When the N<sub>2</sub> interstitial in amorphous Ga<sub>2</sub>O<sub>3</sub> is calculated with DD-PBE0 (remark: a learned potential made the glass; not checked against measurements; a lower hop is often missed; one hop doesn't show how mobile it is), the site-to-site standard deviation of the lowest activation energy for a single N<sub>2</sub> hop (sites beside voids, charge 0) is 0.75 eV.
When interstitial N<sub>2</sub> in a-InGaZnO with In:Ga:Zn = 1:4:1 is calculated with DD-PBE0 (remark: a learned potential made the glass; not checked against measurements; a lower hop is often missed; one hop doesn't show how mobile it is; the sites that gave a value needn't be typical), the site-to-site standard deviation of the lowest activation energy for a single N<sub>2</sub> hop (sites beside voids, charge 0) is 0.80 eV.